DFT results

DFT-HSE06 run on Cd4SeTe3 (No. 6), (001) plane strained biaxially by -1.5% finished: largest Te–ligand distance in the first coordination shell = 2.861 angstrom, lattice strain Δd/d_0 of the (001) planes = 1.513 %
DFT-r2SCAN run on Ag2CdGeSe2Te2 (No. 5), ε_[010] = -1%, uniaxial finished: largest Te–ligand distance in the first coordination shell = 2.853 angstrom, average transverse strain = 0.416 %
DFT-HSE06 run on BeCdSeTe (No. 25), (100) plane strained biaxially by +0.5% finished: largest Te–ligand distance in the first coordination shell = 2.467 angstrom, lattice strain Δd/d_0 of the (100) planes = -0.361 %
r2SCAN+rVV10 run on GeSbTe3 (No. 11), at a pressure of 1 GPa finished: largest Te–ligand distance in the first coordination shell = 3.101 angstrom, relative change in volume ΔV/V_0 = -2.666 %